First-principles data

* C18H10Te2 (P21/c): rVV10 volume 11 Å³ per atom